First-principles data

crystal & symmetry & system & method & remark & result & expt. \\
\hline
substitutional O on the S site in freestanding 1T-HfS₂ monolayer & - & - & r2SCAN+rVV10 & the carrier is lower when delocalised; such values missed their lab check & transition level above valence band (+2/0) -0.80 eV; transition level below conduction band (+2/0) 2.42 eV; transition level relative to the vacuum level (+2/0) -7.50 eV & - \\
3C-SiC & No. 216 & arsenic on the carbon site (As(C)) & r2SCAN with HSE06 band edges + a hydrogenic model with r2SCAN's band mass & this method missed its lab check & transition level above valence band (+1/0) 2.19 eV; transition level below conduction band (+1/0) 0.04 eV & SiC (4H, P63mc): defect level below the conduction band 127 meV, or 0.127 eV (for As, donor, cubic site) \\
monoclinic HfO2 & P21/c & F on O's site next to F on O's site, in its lowest form at each charge & DFT (r2SCAN) & one charge would lose its carrier to a band; not checked against measurements & transition level above valence band (0/-1) 4.65 eV; pressure coefficient of the transition level's height above the valence band (0/-1) 14 meV/GPa; pressure coefficient of the transition level's depth below the conduction band (0/-1) -9 meV/GPa & - \\
ZrHfO₄ & No. 7 & hydrogen–vacancy defect pair (Hᵢ–V(Zr)), an ordered alloy, in its lowest form at each charge & hybrid DFT (HSE06) & not checked against measurements & transition level above valence band (-1/-3) 1.71 eV; pressure coefficient of the transition level's height above the valence band (-1/-3) 7 meV/GPa; pressure coefficient of the transition level's depth below the conduction band (-1/-3) 4 meV/GPa & - \\
interstitial Ca in organosilicate glass (SiCOH) where methyl groups number one-third of the Si atoms & - & mean over cells' lowest sites & HSE06 on r2SCAN geometries & not checked against measurements; the glass is a bond-switching model & transition level above valence band (+2/0) 4.35 eV & - \\
Si & - & tantalum interstitial defect (Taᵢ), net spin 1 μB at charge 0 and 0 μB at charge -1 & hybrid DFT (HSE06) & - & transition level above valence band (0/-1) 0.98 eV; transition level below conduction band (0/-1) 0.16 eV & Si (Fd-3m): defect level below the conduction band 0.22 eV (for Ta, acceptor, probably interstitial), defect level below the conduction band 0.22 eV (for Ta, acceptor, interstitial) \\
N_O in amorphous Ga-Zn oxide (Ga:Zn = 5:1) & - & at an O site originally bonded to Ga at 1.81 Å, Ga at 1.84 Å, Zn at 2.08 Å & hybrid DFT (HSE06) & a learned potential made the glass; not checked against measurements, and a related check on crystals missed; one site in one model & transition level above valence band (+1/-1) 1.73 eV & - \\
α-GeTe & - & silver on the germanium site (Ag(Ge)) & HSE06 + a hydrogenic model with r2SCAN's band mass & spin-orbit coupling matters here, and is left out; less sure for a partly filled d or f shell; this method missed its lab check & transition level above valence band (0/-1) 0.00 eV; transition level below conduction band (0/-1) 0.73 eV & - \\
one N atom replacing one O atom in amorphous In-Ga-Zn oxide (In:Ga:Zn atomic ratio 1:1:2) & - & at an O site originally bonded to In at 2.04 Å, Zn at 2.07 Å, Zn at 2.10 Å, In at 2.17 Å & DFT (r2SCAN) & a learned potential made the glass; not checked against measurements, and a related check on crystals missed; one site in one model & transition level above valence band (+1/-1) 0.81 eV & - \\
adjacent Se vacancies in the same plane of free-standing monolayer 1T-HfSe₂ & - & - & r2SCAN+rVV10 & a shallow level, mostly set by the cell's size; depends on the cell's size; an unsure charge correction; such values missed their lab check & transition level above valence band (+2/+1) 0.48 eV; transition level below conduction band (+2/+1) 0.47 eV; transition level relative to the vacuum level (+2/+1) -5.42 eV & - \\
an extra Mo atom in organosilicate glass (SiCOH) with CH2 as a quarter of its bridges & - & mean over cells' lowest sites & DFT (r2SCAN) & not checked against measurements; the glass is a bond-switching model; inside a band & transition level above valence band (+3/+2) -0.73 eV & - \\
I adatom on free-standing monolayer h-BN & - & - & dielectric-dependent range-separated hybrid r2SCAN & such values missed their lab check & transition level above valence band (+1/0) 0.75 eV; transition level relative to the vacuum level (+1/0) -7.10 eV; transition level above valence band (0/-1) 4.00 eV; transition level relative to the vacuum level (0/-1) -3.85 eV & - \\